Calculated properties

CaBe2Cl6 (Cm) was studied in r²SCAN+rVV10, where its ΔE_f equals -1.9 eV/atom.